monoclinic Co<sub>2</sub>Np<sub>3</sub>Si<sub>4</sub> (space group C2/m) by r2SCAN meta-GGA → calculated band gap 0.00 eV
triclinic Co<sub>2</sub>K<sub>5</sub>F<sub>12</sub> (space group P-1) by r²SCAN+U → ρ 3.07 g cm⁻³, energy above the lowest-energy combination of other phases 8 meV atom⁻¹
NbCrGe (space group P-62m), no spin by r2SCAN meta-GGA → V/N 14.6 Å³ per atom
tetragonal NiKO<sub>2</sub> (space group I-42d) by r2SCAN meta-GGA → magnetization M 0.25 Bohr magnetons per atom
orthorhombic YO(OH) (yttrium oxyhydroxide) (space group Pmn2<sub>1</sub>) by r²SCAN+rVV10 → calculated lowest direct bandgap 5.42 eV
AlBS3 (space group Cc) by HSEsol → enthalpy of formation -0.81 eV per atom
LaGdO3 (space group P3m1) by r2SCAN meta-GGA → mean sound velocity (Debye average) 2.51 km/s, max. P-wave velocity V<sub>P</sub> over all directions 6.02 km/s, minimum sound velocity over all directions 1.42 km/s, polycrystalline acoustic impedance 37.2 MRayl, κ<sub>min</sub> (Cahill, 300 K) 0.80 W/(m K)
hexagonal PdCl<sub>2</sub> (palladium chloride) (space group P6/m) by DFT (PBE) → enthalpy of formation -0.52 eV per atom; vs experimental value: PdCl2 (phase not stated): formation enthalpy = -189.9 kJ/mol (298 K)